Compound	Space group	Case	measured	Method	Result
caesium hexafluorohafnate	P-3m1, no. 164	gap: HSE06, wavelength: 589, thickness: 500	-	r2SCAN with independent particles and HSE06's gap	ε∞ (IPA) 2.28
thortveitite-type dicalcium diarsenate	C2/m, no. 12	-	-	r2SCAN with independent particles and G0W0's gap	ε∞ (IPA) 2.66; Abbe's number 71.5; spread of the absorption onset energy E_onset between polarisations 0.70 eV; linear absorption coefficient at a wavelength of 230 nm 0.00 per μm
CdLaAsO	P4/nmm, no. 129	-	-	r2SCAN with independent particles and r2SCAN's gap	ε∞ (IPA) 9.78; spread of the absorption onset energy E_onset between polarisations 0.60 eV
Cs2SbF7	Fm-3m, no. 225	gap: own, wavelength: 589, thickness: 500	-	r2SCAN with independent particles and r2SCAN's gap	ε∞ (IPA) 2.70
BeAg2GeTe4	I-4, no. 82	gap: HSE06, wavelength: 589, thickness: 500	-	r2SCAN+rVV10 with independent particles and HSE06's gap	ε∞ (IPA) 10.35
MoMg3N4	Pmn2_1, no. 31	-	-	r2SCAN with independent particles and HSE06's gap	ε∞ (IPA) 5.20; Abbe's number 18.8; spread of the absorption onset energy E_onset between polarisations 0.02 eV; linear absorption coefficient at a wavelength of 589 nm 0.00 per μm
gallium(II) bromide	Pnna, no. 52	-	-	r2SCAN+rVV10 with independent particles and HSE06's gap	ε∞ (IPA) 4.12; Abbe's number 19.0; spread of the absorption onset energy E_onset between polarisations 0.26 eV; linear absorption coefficient at a wavelength of 589 nm 0.00 per μm
CdCuCsI6	P2, no. 3	-	-	r2SCAN+rVV10 with independent particles and HSE06's gap	ε∞ (IPA) 6.20; spread of the absorption onset energy E_onset between polarisations 1.66 eV; photovoltaic efficiency limit for an absorber thickness of 500 nm 26.7 %
Li2Ge3ON4	Cm	-	-	r2SCAN+rVV10 with independent particles and HSE06's gap	ε∞ (IPA) 4.28; Abbe's number 30.4; spread of the absorption onset energy E_onset between polarisations 1.27 eV; photovoltaic efficiency limit for an absorber thickness of 500 nm 1.5 %; linear absorption coefficient at a wavelength of 589 nm 0.00 per μm
caesium hexafluoroantimonate	R-3, no. 148	gap: HSE06, wavelength: 589, thickness: 500	-	r2SCAN with independent particles and HSE06's gap	ε∞ (IPA) 2.07
Hg3GeF6	Cmmm, no. 65	-	-	an independent-particle absorption spectrum (r2SCAN, shifted to HSE06's gap)	ε∞ (IPA) 4.20; calculated absorption onset relative to the band gap 0.40 eV
Ag2CsHS2	P3m1, no. 156	-	-	r2SCAN with independent particles and r2SCAN's gap	ε∞ (IPA) 5.71; spread of the absorption onset energy E_onset between polarisations 1.41 eV
Sn2Rh2Ti2Mg	I-42d, no. 122	-	-	an independent-particle absorption spectrum (r2SCAN, shifted to HSE06's gap)	ε∞ (IPA) 19.98; Δn(ω→0) in the IPA 0.077; static refractive index in the independent-particle approximation 4.47; spread of the absorption onset energy E_onset between polarisations 0.08 eV; calculated absorption onset relative to the band gap 0.28 eV
GaSrGeH	P3m1, no. 156	-	-	r2SCAN with independent particles and r2SCAN's gap	ε∞ (IPA) 13.55; spread of the absorption onset energy E_onset between polarisations 0.54 eV
titanium(IV) sulfide	R-3m, no. 166	-	TiS2 (P-3m1): electronic permittivity 13.7 (in the basal plane, infrared reflectivity), refractive index 3.79 (at 589 nm, only one index listed)	an independent-particle absorption spectrum (r2SCAN+D4, shifted to HSE06's gap)	ε∞ (IPA) 12.27; Δn(ω→0) in the IPA 1.006; static refractive index in the independent-particle approximation 3.50; calculated absorption onset relative to the band gap 0.48 eV
CsInBr3	Fm-3m	-	-	an independent-particle absorption spectrum (r2SCAN+rVV10, shifted to HSE06's gap)	ε∞ (IPA) 5.26; Δn(ω→0) in the IPA 0.000; static refractive index in the independent-particle approximation 2.29; spread of the absorption onset energy E_onset between polarisations 0.00 eV; calculated absorption onset relative to the band gap 0.75 eV
Sn2I3Br	R-3m, no. 166	-	-	r2SCAN+rVV10 with independent particles and r2SCAN+rVV10's gap	ε∞ (IPA) 6.83; spread of the absorption onset energy E_onset between polarisations 0.48 eV
MoSc2O6	P-31m, no. 162	-	-	r2SCAN+rVV10 with independent particles and HSE06's gap	ε∞ (IPA) 6.16; Abbe's number 9.9; spread of the absorption onset energy E_onset between polarisations 0.51 eV; photovoltaic efficiency limit for an absorber thickness of 500 nm 4.2 %; linear absorption coefficient at a wavelength of 589 nm 0.00 per μm
La2TiO4S	Imm2	-	-	r2SCAN with independent particles and G0W0's gap	ε∞ (IPA) 4.11
CaCdSe4C4N4	P-1, no. 2	gap: HSE06, wavelength: 589, thickness: 500	-	r2SCAN with independent particles and HSE06's gap	ε∞ (IPA) 3.73
Ga2CuSe3I	Cm, no. 8	-	-	r2SCAN+rVV10 with independent particles and HSE06's gap	ε∞ (IPA) 6.92; spread of the absorption onset energy E_onset between polarisations 0.48 eV; photovoltaic efficiency limit for an absorber thickness of 500 nm 23.6 %; linear absorption coefficient at a wavelength of 589 nm 2.54 per μm
Ba3ONBr	P3m1, no. 156	-	-	r2SCAN+rVV10 with independent particles and r2SCAN+rVV10's gap	ε∞ (IPA) 5.09; spread of the absorption onset energy E_onset between polarisations 0.32 eV
MgTeCl6	R3, no. 146	-	-	r2SCAN+rVV10 with independent particles and G0W0's gap	ε∞ (IPA) 3.94; Abbe's number 21.2; spread of the absorption onset energy E_onset between polarisations 0.00 eV; photovoltaic efficiency limit for an absorber thickness of 500 nm 0.0 %; linear absorption coefficient at a wavelength of 230 nm 114.51 per μm
CaZnOSe	P63mc	-	-	r2SCAN with independent particles and HSE06's gap	ε∞ (IPA) 4.81; Abbe's number 17.7; spread of the absorption onset energy E_onset between polarisations 0.53 eV; linear absorption coefficient at a wavelength of 589 nm 0.00 per μm